Computed values

FeCo<sub>2</sub> in I4/mmm
functional: r2SCAN
remark: metallic, and in good metals electrons carry most of the heat
Pugh's ratio B/G: 1.67
longitudinal speed of sound: 6.49 km s⁻¹
transverse speed of sound: 3.75 km s⁻¹
average speed of sound: 4.16 km s⁻¹
Debye characteristic temperature: 553 K
κ<sub>min</sub>: 1.5 W/(m K)

CuMgTi(PO<sub>4</sub>)<sub>3</sub> in R3c
functional: r2SCAN
Pugh's ratio B/G: 2.09
longitudinal speed of sound: 8.25 km s⁻¹
transverse speed of sound: 4.46 km s⁻¹
average speed of sound: 4.98 km s⁻¹
Debye characteristic temperature: 651 K
κ<sub>min</sub>: 1.8 W/(m K)

ordered Ba<sub>0.5</sub>Ca<sub>0.5</sub>S in P6<sub>3</sub>/mmc
functional: r²SCAN+rVV10
Pugh's ratio B/G: 1.69
longitudinal speed of sound: 5.05 km s⁻¹
transverse speed of sound: 2.91 km s⁻¹
average speed of sound: 3.23 km s⁻¹
Debye characteristic temperature: 320 K
κ<sub>min</sub>: 0.67 W/(m K)

TiNiRhGe in I-4m2
functional: r2SCAN
remark: metallic, and in good metals electrons carry most of the heat
Pugh's ratio B/G: 3.33
longitudinal speed of sound: 5.66 km s⁻¹
transverse speed of sound: 2.62 km s⁻¹
average speed of sound: 2.95 km s⁻¹
Debye characteristic temperature: 370 K
κ<sub>min</sub>: 1.1 W/(m K)

Mg<sub>2</sub>MnTe<sub>3</sub> in Cc
functional: r²SCAN+rVV10
Pugh's ratio B/G: 3.16
longitudinal speed of sound: 3.71 km s⁻¹
transverse speed of sound: 1.75 km s⁻¹
average speed of sound: 1.97 km s⁻¹
Debye characteristic temperature: 183 K
κ<sub>min</sub>: 0.39 W/(m K)

Ba2NiRhO6 in Fm-3m
functional: r²SCAN+U
Pugh's ratio B/G: 1.88
longitudinal speed of sound: 5.90 km s⁻¹
transverse speed of sound: 3.29 km s⁻¹
average speed of sound: 3.66 km s⁻¹
Debye characteristic temperature: 465 K
κ<sub>min</sub>: 1.3 W/(m K)

La2TiPdAs2O2 in P-4m2
functional: r2SCAN
Pugh's ratio B/G: 2.16
longitudinal speed of sound: 4.61 km s⁻¹
transverse speed of sound: 2.47 km s⁻¹
average speed of sound: 2.76 km s⁻¹
Debye characteristic temperature: 306 K
κ<sub>min</sub>: 0.74 W/(m K)

Ba<sub>8</sub>CuGa<sub>2</sub> in C2/m
functional: r2SCAN
remark: metallic, and in good metals electrons carry most of the heat
Pugh's ratio B/G: 1.62
longitudinal speed of sound: 2.32 km s⁻¹
transverse speed of sound: 1.35 km s⁻¹
average speed of sound: 1.49 km s⁻¹
Debye characteristic temperature: 127 K
κ<sub>min</sub>: 0.23 W/(m K)